Simulation summary

1. SrRhAuGa₂ intermetallic (#129), (110)-oriented surface, 4.4 Å slab: HSE06 electronic density of states near the Fermi level (within about 0.2 eV) 0.385 states/eV per atom
2. ScSeCl, neutral vacant Sc site (Va_{Sc}) in a sheet, 36-atom supercell, referenced to the pure elements: HSE06 (remark: doubtful: it includes the strain energy of another functional's geometry) formation enthalpy 7.84 eV